Calculated properties

Compound & System & Theory & Remark & Result \\
\hline
antiparallel bilayer of GaSe-type GaTe in AbbA CbbC stacking & sites lettered from the bottom, anions in capitals & rev-vdW-DF2 with spin-orbit coupling & not checked against measurements & VBM relative to the vacuum level above (at 0.12 of the way from Γ to K) -4.974 eV; layer-projected weight of the valence band maximum (VBM) on layer 1 from the bottom 50 %; layer-projected weight of the valence band maximum (VBM) on layer 2 from the bottom 50 %; M-valley conduction band edge Ec relative to the vacuum level on the upper side -4.181 eV; proportion of the conduction-band-edge state localised in layer 1 from the bottom 50 %; proportion of the conduction-band-edge state localised in layer 2 from the bottom 50 % \\
monolayer PtS2 on a polar monolayer of α-In2Se3-type Ga2Te3 & 2×2 on √3×√3 cells, rotated by 30°, the polar layer strained to fit, the polar layer's dipole towards PtS2, which lies on its fourfold side & rev-vdW-DF2 with spin-orbit coupling & not checked against measurements; rough, as the gap is nearly or fully closed & VBM vs. top-side vacuum level at Γ (supercell, folded BZ) -4.822 eV; layer-projected weight of the valence band maximum (VBM) on layer 1 from the bottom 100 %; layer-projected weight of the valence band maximum (VBM) on layer 2 from the bottom 0.00 %; conduction band minimum relative to the vacuum above (at 0.13 of the way from M to K in the supercell's folded zone) -4.858 eV; proportion of the conduction-band-edge state localised in layer 1 from the bottom 55 %; proportion of the conduction-band-edge state localised in layer 2 from the bottom 45 % \\
BP/WSSe bilayer with BP on top and WSSe ordered S-W-Se from the bottom, in AbA Ba stacking & sites lettered from the bottom, anions in capitals, strained to a common lattice & HSE06 on r2SCAN+rVV10 geometries & not checked against measurements & energy of the valence band top at K measured from the vacuum level above -5.386 eV; layer-projected weight of the valence band maximum (VBM) on layer 1 from the bottom 100 %; layer-projected weight of the valence band maximum (VBM) on layer 2 from the bottom 0.00 %; E_CBM at K w.r.t. the vacuum above the top surface -4.104 eV; proportion of the conduction-band-edge state localised in layer 1 from the bottom 5 %; proportion of the conduction-band-edge state localised in layer 2 from the bottom 95 % \\
single HfOBr2 sheet adopting the NbOI2 crystal structure & relaxed from a polar start & HSE06 on r2SCAN+rVV10 geometries & not checked against measurements; it has no polar well; another form is lower than the polar one & valence band maximum at the Γ point with respect to the top-surface vacuum level -7.692 eV; conduction band minimum at Γ relative to the top vacuum level -4.082 eV \\
bilayer of α-In2Se3-type Ga2Te3 (fourfold side up) on α-In2Se3-type Ga2Te3 (fourfold side down) in AbBcA BcAaB stacking & sites lettered from the bottom, anions in capitals & rev-vdW-DF2 with spin-orbit coupling & not checked against measurements; rough, as the gap is nearly or fully closed; a layer's own planes slip at some shifts, so it may keep its form only by symmetry & valence band maximum at the Γ point with respect to the top-surface vacuum level -4.454 eV; layer-projected weight of the valence band maximum (VBM) on layer 1 from the bottom 50 %; layer-projected weight of the valence band maximum (VBM) on layer 2 from the bottom 50 %; CBM with respect to the top-surface vacuum level (at 0.83 of the distance from Γ to M) -4.493 eV; proportion of the conduction-band-edge state localised in layer 1 from the bottom 50 %; proportion of the conduction-band-edge state localised in layer 2 from the bottom 50 % \\
single NbOCl2 sheet adopting the NbOI2 crystal structure & at -2% biaxial strain, relaxed from a polar start & DFT (r2SCAN) & not checked against measurements & E_VBM − E_vac (top side) -6.322 eV; E_CBM − E_vac (top side) -5.294 eV \\
one-layer AgAlP2S6 sheet adopting the CuInP2S6 structure & relaxed from a polar start, dipole pointing up & HSE06 on r2SCAN+rVV10 geometries & not checked against measurements; it has no polar well & valence band maximum relative to the vacuum above (at M) -6.565 eV; conduction band minimum at Γ relative to the top vacuum level -3.390 eV \\
GaSe, 4 layers, AbbA CaaC AccA CbbC stacking order & sites lettered from the bottom, anions in capitals & optB86b-vdW & not checked against measurements & E_VBM − E_vac (top side) -5.417 eV; E_CBM − E_vac (top side) -4.294 eV \\
CdI2-structured ZnCl2 homobilayer in antiparallel AbC AcB stacking & sites lettered from the bottom, anions in capitals & optB86b-vdW & not checked against measurements & E_VBM − E_vac (top side) -7.895 eV; E_CBM − E_vac (top side) -3.555 eV \\
bilayer of SnSSe (Se-Sn-S from the bottom) on SnSSe (S-Sn-Se from the bottom) in AbC BcA stacking & sites lettered from the bottom, anions in capitals & rev-vdW-DF2 & not checked against measurements & E_VBM − E_vac (top side) -6.458 eV; E_CBM − E_vac (top side) -5.893 eV \\
antiparallel bilayer of GaSe-type AlSe in AbbA CbbC stacking & sites lettered from the bottom, anions in capitals & optB86b-vdW & not checked against measurements & E_VBM − E_vac (top side) -5.748 eV; E_CBM − E_vac (top side) -4.029 eV \\
PtSSe/PtS2 heterobilayer (top/bottom) in AbC/AcB stacking, upper layer Se-Pt-S bottom to top & sites lettered from the bottom, anions in capitals, strained to a common lattice & rev-vdW-DF2 & not checked against measurements & E_VBM − E_vac (top side) -6.275 eV; E_CBM − E_vac (top side) -5.338 eV \\
bilayer of BiTeCl (Te-Bi-Cl from the bottom) on BiTeCl (Cl-Bi-Te from the bottom) in AcB AcB stacking & sites lettered from the bottom, anions in capitals & r2SCAN+rVV10 & not checked against measurements & valence band maximum at the Γ point with respect to the top-surface vacuum level -6.592 eV; layer-projected weight of the valence band maximum (VBM) on layer 1 from the bottom 50 %; layer-projected weight of the valence band maximum (VBM) on layer 2 from the bottom 50 %; conduction band minimum at Γ relative to the top vacuum level -5.034 eV; proportion of the conduction-band-edge state localised in layer 1 from the bottom 50 %; proportion of the conduction-band-edge state localised in layer 2 from the bottom 50 % \\
HfS2 monolayer on a polar CuBiP2S6 monolayer & √3×√3 on 1×1 cells, rotated by 30°, the polar layer strained to fit, the polar layer's dipole away from HfS2, which lies on its side without the Cu & optB86b-vdW & not checked against measurements & E_VBM − E_vac (top side) -6.366 eV; E_CBM − E_vac (top side) -5.302 eV \\
GaS monolayer on a polar CuBiP2S6 monolayer & √3×√3 on 1×1 cells, rotated by 30°, the polar layer strained to fit, the polar layer's dipole towards GaS, which lies on its side with the Cu & r2SCAN+rVV10 & not checked against measurements & valence band maximum relative to the vacuum above (at 0.47 of the way from Γ to M in the supercell's folded zone) -5.979 eV; layer-projected weight of the valence band maximum (VBM) on layer 1 from the bottom 96 %; layer-projected weight of the valence band maximum (VBM) on layer 2 from the bottom 4 %; E_CBM − E_vac(above) at M of the supercell's folded zone -3.755 eV; proportion of the conduction-band-edge state localised in layer 1 from the bottom 6 %; proportion of the conduction-band-edge state localised in layer 2 from the bottom 94 % \\
MgCl2 (top)/GaS (bottom) bilayer with antiparallel alignment and AbbA CbA stacking & sites lettered from the bottom, anions in capitals, strained to a common lattice & rev-vdW-DF2 & not checked against measurements & E_VBM − E_vac (top side) -6.282 eV; E_CBM − E_vac (top side) -3.896 eV \\
ZrSSe (S-Zr-Se from the bottom) on GaSe bilayer with the GaSe layer on AbbA and the ZrSSe layer on BaC sites & sites lettered from the bottom, anions in capitals, strained to a common lattice & r2SCAN+rVV10 & not checked against measurements & VBM relative to the vacuum level above (at 0.18 of the way from Γ to K) -6.100 eV; layer-projected weight of the valence band maximum (VBM) on layer 1 from the bottom 89 %; layer-projected weight of the valence band maximum (VBM) on layer 2 from the bottom 11 %; M-valley conduction band edge Ec relative to the vacuum level on the upper side -5.211 eV; proportion of the conduction-band-edge state localised in layer 1 from the bottom 1 %; proportion of the conduction-band-edge state localised in layer 2 from the bottom 99 % \\
bilayer of PtSSe (Se-Pt-S from the bottom) on H-MoTe2 in AbA BcA stacking & sites lettered from the bottom, anions in capitals, strained to a common lattice & rev-vdW-DF2 & not checked against measurements & E_VBM − E_vac (top side) -6.089 eV; E_CBM − E_vac (top side) -5.084 eV \\
a bilayer of α-In2Se3-type Al2Te3 (fourfold side up) on α-In2Se3-type Al2Te3 (fourfold side down) in AbBcA CaBbC stacking & sites lettered from the bottom, anions in capitals & DFT (LDA) & not checked against measurements & E_VBM − E_vac (top side) -4.331 eV; E_CBM − E_vac (top side) -3.758 eV \\
bilayer of GaSe-type GaInS2 (S-In-Ga-S from the bottom) on GaSe in AbbA BaaB stacking & sites lettered from the bottom, anions in capitals, strained to a common lattice & DFT (LDA) & not checked against measurements & E_VBM − E_vac (top side) -5.581 eV; E_CBM − E_vac (top side) -4.367 eV \\
monolayer of NbOI2-structured NbOFCl with its F above and its Cl below & relaxed from a polar start & DFT (r2SCAN) & not checked against measurements; another form is lower than the polar one & E_VBM − E_vac (top side) -6.646 eV; E_CBM − E_vac (top side) -5.861 eV \\
parallel bilayer of Sb2Te3 in AbCaB CaBcA stacking & sites lettered from the bottom, anions in capitals & HSE06 on r2SCAN+rVV10 geometries & not checked against measurements & VBM relative to the vacuum level above (at 0.04 of the way from Γ to K) -4.945 eV; layer-projected weight of the valence band maximum (VBM) on layer 1 from the bottom 50 %; layer-projected weight of the valence band maximum (VBM) on layer 2 from the bottom 50 %; conduction band minimum at Γ relative to the top vacuum level -4.196 eV; proportion of the conduction-band-edge state localised in layer 1 from the bottom 50 %; proportion of the conduction-band-edge state localised in layer 2 from the bottom 50 % \\
a bilayer of BiTeBr (Te-Bi-Br from the bottom) on BiTeBr (Br-Bi-Te from the bottom) in AcB CaB stacking & sites lettered from the bottom, anions in capitals & DFT (LDA) & not checked against measurements & E_VBM − E_vac (top side) -6.113 eV; E_CBM − E_vac (top side) -5.042 eV \\
vertically stacked bilayer of PtSSe over SnS2 (PtSSe ordered S-Pt-Se from below) in AbC BcA stacking & sites lettered from the bottom, anions in capitals, strained to a common lattice & HSE06 on r2SCAN+rVV10 geometries & not checked against measurements & VBM relative to the vacuum level above (at 0.31 of the way from Γ to K) -5.995 eV; layer-projected weight of the valence band maximum (VBM) on layer 1 from the bottom 14 %; layer-projected weight of the valence band maximum (VBM) on layer 2 from the bottom 86 %; M-valley conduction band edge Ec relative to the vacuum level on the upper side -4.193 eV; proportion of the conduction-band-edge state localised in layer 1 from the bottom 98 %; proportion of the conduction-band-edge state localised in layer 2 from the bottom 2 % \\
a 6-layer stack of WSe2 in AbA BcB CaC AbA CaC BcB stacking & sites lettered from the bottom, anions in capitals & rev-vdW-DF2 & not checked against measurements & E_VBM − E_vac (top side) -5.010 eV; E_CBM − E_vac (top side) -3.995 eV \\
antiparallel bilayer of CdI2-type ZnBr2 on GaSe in AbbA BaC stacking & sites lettered from the bottom, anions in capitals, strained to a common lattice & optB86b-vdW & not checked against measurements & E_VBM − E_vac (top side) -5.882 eV; E_CBM − E_vac (top side) -3.975 eV \\
SnS-type monolayer of PbGeSe2 (Ge and Se above, Pb and Se below) & relaxed from a polar start & DFT-PBEsol & not checked against measurements & E_VBM − E_vac (top side) -4.945 eV; E_CBM − E_vac (top side) -3.954 eV \\
bilayer of GaSe-type Ga2SSe (Se-Ga-Ga-S from the bottom) on GaS in AbbA CaaC stacking & sites lettered from the bottom, anions in capitals, strained to a common lattice & HSE06 on r2SCAN+rVV10 geometries & not checked against measurements & VBM relative to the vacuum level above (at 0.17 of the way from Γ to K) -6.506 eV; layer-projected weight of the valence band maximum (VBM) on layer 1 from the bottom 38 %; layer-projected weight of the valence band maximum (VBM) on layer 2 from the bottom 62 %; M-valley conduction band edge Ec relative to the vacuum level on the upper side -3.839 eV; proportion of the conduction-band-edge state localised in layer 1 from the bottom 88 %; proportion of the conduction-band-edge state localised in layer 2 from the bottom 12 % \\
2D heterojunction of monolayer ZrS2 and polar α-In2Se3-structured monolayer In2Te3 & 2×2 on √3×√3 cells, rotated by 30°, the polar layer strained to fit, the polar layer's dipole towards ZrS2, which lies on its fourfold side & r2SCAN+rVV10 & not checked against measurements; rough, as the gap is nearly or fully closed & valence band maximum relative to the vacuum above (at 0.40 of the way from Γ to K in the supercell's folded zone) -5.300 eV; layer-projected weight of the valence band maximum (VBM) on layer 1 from the bottom 100 %; layer-projected weight of the valence band maximum (VBM) on layer 2 from the bottom 0.00 %; conduction-band minimum (CBM) at Γ in the folded zone, measured from the upper vacuum level -5.316 eV; proportion of the conduction-band-edge state localised in layer 1 from the bottom 0.00 %; proportion of the conduction-band-edge state localised in layer 2 from the bottom 100 % \\
α-In2Se3-type monolayer In2S2Se (S-In-S-In-Se, bottom to top) & relaxed from a polar start, fourfold metal below and sixfold above & PBEsol with spin-orbit coupling & not checked against measurements; another form is lower than the polar one & valence band maximum at the Γ point with respect to the top-surface vacuum level -6.111 eV; conduction band minimum at Γ relative to the top vacuum level -5.724 eV \\
single HfOCl2 sheet adopting the NbOI2 crystal structure & relaxed from a polar start & PBEsol with spin-orbit coupling & not checked against measurements; it has no polar well & valence band maximum at the Γ point with respect to the top-surface vacuum level -6.908 eV; conduction band minimum at Γ relative to the top vacuum level -4.540 eV \\
5-layer stack of InSe in AbbA BccB AbbA BccB CaaC stacking & sites lettered from the bottom, anions in capitals & DFT (LDA) & not checked against measurements & E_VBM − E_vac (top side) -5.505 eV; E_CBM − E_vac (top side) -4.912 eV \\